Q: What does PBE give for Ta substituting for Ti in rock-salt TiN (Fm-3m) (1 in 16)?
A: The average DOS within approximately ±0.4 eV of the Fermi level is 0.415 states/eV per atom.